We ran HSE06 on the point defect $\mathrm{V_{O}}$ in zircon (ZrSiO$_{4}$) (charge -1, spin 1/2, about Cs symmetry, nucleus: Zr with 7 O at 2.21 to 2.37 Å, with the most spin) (remark: hardly checked against measurements for such a metal; much of the isotropic part may be the PAW potential's error; the isotropic part is numerically unsure by about 3 MHz; the orbital term is left out, and may be large; the isotropic part lacks core polarization) and found that its ⁹¹Zr isotropic hyperfine coupling constant is 137 MHz.
We ran HSE06 on the point defect $\mathrm{As_{i}}$ in diamond (C) (in the lowest-energy configuration along its migration path) (remark: the same calculation in r2SCAN missed its lab check) and found that its charge-state +1 relaxation volume, Fermi level pinned to the valence band edge is 21.0 Å3 and its relaxation volume in charge state +1 with the Fermi level at the conduction band minimum is 21.8 Å3.